First-principles data

AlB2N2P [P3m1, no. 156] by r²SCAN+D3(BJ) -> volumetric mass density 3.283 g/cm3, mean distance to the closest neighbouring atom 1.716 Å, cell length a 2.583 Å, c lattice constant 9.420 Å, mean radius of the first coordination shell around the aluminum site 1.975 Å
HfSnSe4 [Cm, no. 8] by r2SCAN -> volumetric mass density 5.669 g/cm3, mean distance to the closest neighbouring atom 2.591 Å, cell length a 16.36 Å, cell length b 5.300 Å, c lattice constant 8.602 Å, angle between the a and c axes of the conventional cell 105.6 °
Al2GaPAs2 [Imm2, no. 44] by PBEsol -> volumetric mass density 3.835 g/cm3, mean distance to the closest neighbouring atom 2.416 Å, cell length a 3.961 Å, cell length b 3.961 Å, c lattice constant 16.81 Å, average nearest-neighbor distance at the 4-coordinate Al site 2.431 Å
MnGa4 [Im-3m, no. 229], under biaxial strain of +2.4% in the (001) plane by PBEsol -> volumetric mass density 6.384 g/cm3, mean distance to the closest neighbouring atom 2.417 Å, distance from manganese to the closest atom in its first coordination shell 2.417 Å, longest Mn–X distance (X = first-shell neighbor) 2.417 Å, lattice strain Δd/d0 of the (001) planes -1.449 %
W3TiS2Se6 [Pm] by PBE+D3(BJ) -> volumetric mass density 8.077 g/cm3, mean distance to the closest neighbouring atom 2.489 Å, cell length a 5.703 Å, cell length b 3.274 Å, c lattice constant 12.52 Å, angle between the a and c axes of the conventional cell 90.11 °
CrNiTe2 [P-3m1, no. 164] by PBEsol -> volumetric mass density 8.075 g/cm3, mean distance to the closest neighbouring atom 2.658 Å, cell length a 3.935 Å, c lattice constant 5.611 Å, average nearest-neighbor distance at the 8-coordinate Ni site 2.685 Å
ordered Cd2Ge0.5Si0.5O4 [P3m1, no. 156] by PBEsol -> volumetric mass density 5.940 g/cm3, mean distance to the closest neighbouring atom 1.882 Å, cell length a 6.448 Å, c lattice constant 5.266 Å, average nearest-neighbor distance at the 6-coordinate Cd site 2.333 Å
Hf3MoC4 [Pm-3m] by PBEsol -> volumetric mass density 12.15 g/cm3, mean distance to the closest neighbouring atom 2.264 Å, cell length a 4.529 Å, average nearest-neighbor distance at the 6-coordinate Mo site 2.264 Å
Ba2ZrSnO6 [P4/mmm, no. 123] by r2SCAN -> volumetric mass density 6.640 g/cm3, mean distance to the closest neighbouring atom 2.245 Å, cell length a 4.182 Å, c lattice constant 8.302 Å, average nearest-neighbor distance at the 4-coordinate Ba site 2.925 Å
Al4Se3S [P-6m2] by PBE+D3(BJ) -> volumetric mass density 3.301 g/cm3, mean distance to the closest neighbouring atom 2.418 Å, cell length a 3.684 Å, average nearest-neighbor distance at the 4-coordinate Al site 2.454 Å
LiCdCoF6 [P-31c, no. 163], spins antiparallel between neighbouring (0001) planes by PBE -> volumetric mass density 4.329 g/cm3, mean distance to the closest neighbouring atom 1.988 Å
ordered GaTe0.5Se0.5 [R3m, no. 160] by PBE+D3(BJ) (remark: doubtful) -> volumetric mass density 5.281 g/cm3
Bi3GaO6 [R3, no. 146] by PBE -> volumetric mass density 8.647 g/cm3, mean distance to the closest neighbouring atom 2.135 Å, cell length a 5.907 Å, c lattice constant 15.11 Å, average nearest-neighbor distance at the 6-coordinate Bi site 2.420 Å
MgCdHgS3 [P3m1] by PBEsol -> volumetric mass density 4.950 g/cm3, mean distance to the closest neighbouring atom 2.490 Å, cell length a 4.103 Å, c lattice constant 9.973 Å, average nearest-neighbor distance at the 4-coordinate S site 2.507 Å
Ba2TiO4 [I4/mmm, no. 139] by LDA -> volumetric mass density 6.303 g/cm3, mean distance to the closest neighbouring atom 2.171 Å, cell length a 3.945 Å, c lattice constant 13.09 Å, average nearest-neighbor distance at the 9-coordinate Ba site 2.755 Å [lab value: Ba2TiO4 (P21/c): density 5.3 g/cm³ (pycnometric)]
RuNbO4 [I-4m2, no. 119] by PBE -> volumetric mass density 5.639 g/cm3, mean distance to the closest neighbouring atom 2.009 Å, cell length a 3.972 Å, c lattice constant 9.632 Å, minimum Ru–neighbor distance d_min 2.027 Å
Ti3Sn [Pm-3m] by PBE -> volumetric mass density 6.034 g/cm3, mean distance to the closest neighbouring atom 2.944 Å, cell length a 4.164 Å, average nearest-neighbor distance at the 12-coordinate Ti site 2.944 Å [lab value: Ti3Sn (P63/mmc): density 6 g/cm³]
IrAu3N [Pm-3m, no. 221] by PBEsol -> volumetric mass density 17.80 g/cm3, mean distance to the closest neighbouring atom 2.277 Å, cell length a 4.205 Å, average nearest-neighbor distance at the 2-coordinate Au site 2.103 Å
BiScAl2O6 [R3, no. 146] by PBEsol -> volumetric mass density 6.422 g/cm3, mean distance to the closest neighbouring atom 1.959 Å, cell length a 5.231 Å, c lattice constant 13.22 Å, average nearest-neighbor distance at the 6-coordinate Sc site 2.152 Å
Pb2ZrSnO6 [P4/mmm] by PBEsol -> volumetric mass density 8.630 g/cm3, mean distance to the closest neighbouring atom 2.210 Å, cell length a 4.121 Å, c lattice constant 8.160 Å, average nearest-neighbor distance at the 6-coordinate Zr site 2.062 Å
PdAuSn2 [P-3m1, no. 164] by PBE -> volumetric mass density 10.19 g/cm3, mean distance to the closest neighbouring atom 2.796 Å, cell length a 4.235 Å, c lattice constant 5.675 Å, average nearest-neighbor distance at the 8-coordinate Pd site 2.796 Å
Y6GaAlC2 [P4/mmm] by PBEsol -> volumetric mass density 4.851 g/cm3, mean distance to the closest neighbouring atom 2.607 Å, cell length a 4.819 Å, c lattice constant 9.640 Å, average nearest-neighbor distance at the 2-coordinate Y site 2.410 Å
Pd3Co3Si2 [Pmmm, no. 47] by PBEsol -> volumetric mass density 9.400 g/cm3, mean distance to the closest neighbouring atom 2.520 Å, cell length a 3.624 Å, cell length b 3.654 Å, c lattice constant 7.368 Å, average nearest-neighbor distance at the 12-coordinate Co site 2.568 Å
rock-salt InN [Fm-3m] by PBEsol -> volumetric mass density 8.510 g/cm3, mean distance to the closest neighbouring atom 2.325 Å, cell length a 4.650 Å, average nearest-neighbor distance at the 6-coordinate In site 2.325 Å [lab value: InN (wurtzite, P63mc): density 6.78 g/cm³]